DFT results

Formula; Space group; System; Method; Remark; Result
Hf2SnSiO8; #119; -; AM05; -; "ε∞ (isotropic average) 4.258; directionally averaged long-wavelength refractive index 2.063; birefringence n∥ − n⊥ relative to the optic axis 0.114"
Al4PAs3; #25; under biaxial strain of +3% in the (001) plane, other dimensions fixed; PBEsol; doubtful; "ε∞ (isotropic average) 9.638; directionally averaged long-wavelength refractive index 3.105"